[LDA + Kubo-Greenwood on PBEsol geometries] iridium [No. 225], random distribution of interstitial carbon, 12.0 per 100 lattice sites, atoms at rest, averaged over directions (remark: not checked against measurements; spin-orbit coupling, which is left out, would probably raise it): residual resistivity = 24.6 μΩ cm, residual resistivity per defect concentration = 2.0 μΩ cm per % of sites
[LDA + Kubo-Greenwood on PBEsol geometries] tantalum disilicide [No. 180], site-exchange disorder, long-range order parameter 0.90, where 1 is ordered and 0 random, atoms at rest, averaged over directions (remark: not checked against measurements): residual resistivity = 138 μΩ cm